According to HSE06 + one-dimensional multiphonon theory, a rhenium-on-gallium substitution in CuAu-I ordered As₂GaIn (μ_tot(q = +1) = 1 μB, μ_tot(q = 0) = 0 μB) (remark: other routes probably dominate; such values missed their lab check badly, and real capture can be far faster) has a σn (direct multiphonon, 300 K, q = +1) of 7.9e-21 cm², a σn (direct multiphonon, 150 K, q = +1) of 5.3e-21 cm², a σn (direct multiphonon, 450 K, q = +1) of 9.2e-21 cm², an electron trapping coefficient at 300 K via direct multiphonon emission, trap charge state +1 prior to capture of 4.7e-13 cm³/s, a local Arrhenius activation energy of the electron-capture cross-section σn at about 300 K, trap charge +1 before capture of 0.01 eV and a direct nonradiative multiphonon hole capture cross section at T = 300 K, initial charge state 0 of 3.7e-22 cm².
At the HISS + one-dimensional multiphonon theory with HSE06 coupling level, a beryllium-on-aluminum substitution adjacent to a vacant nitrogen site in wurtzite AlN (μ_tot(q = +2) = 0 μB, μ_tot(q = +1) = 1 μB) (remark: such values missed their lab check badly, and real capture can be far faster) shows a direct nonradiative multiphonon hole capture cross section at T = 300 K, initial charge state +1 of 6.2e-21 cm².
According to HSE06 + one-dimensional multiphonon theory, a nitrogen-on-oxygen substitution in alpha-Al₂O₃ (R3̄c, rhombohedral) (μ_tot(q = +1) = 0 μB, μ_tot(q = 0) = 1 μB) (remark: the spin is unsure; a lower electronic state was found; one vibration describes it poorly; from an extrapolated curve; other routes probably dominate; such values missed their lab check badly, and real capture can be far faster) has a σn (direct multiphonon, 300 K, q = +1) of 2.9e-15 cm², a σn (direct multiphonon, 150 K, q = +1) of 4e-15 cm², a σn (direct multiphonon, 450 K, q = +1) of 3.3e-15 cm², an electron trapping coefficient at 300 K via direct multiphonon emission, trap charge state +1 prior to capture of 5.5e-08 cm³/s and a local Arrhenius activation energy of the electron-capture cross-section σn at about 300 K, trap charge +1 before capture of 0.00 eV.
According to HSE06 + one-dimensional multiphonon theory, Mg on Ge's site in alpha-quartz GeO2 (P3121) (net spin 4 μB at charge +2 and 3 μB at charge +1, in a metastable form at charge +1) (remark: it has rearranged away from the named sites; the same atoms are lower as another defect; the spin is unsure; a real capture probably passes through an excited state; the repulsion is overstated; such values missed their lab check badly, and real capture can be far faster) has a direct nonradiative multiphonon hole capture cross section at T = 300 K, initial charge state +1 of 1.1e-23 cm², a direct nonradiative multiphonon hole capture cross section at T = 450 K, initial charge state +1 of 1.7e-22 cm², a Cp (300 K, direct multiphonon capture, defect charge q = +1 before capture) of 4.1e-17 cm³/s and a local Arrhenius activation energy of the cross-section for capturing a hole at charge +1, near 300 K of 0.19 eV.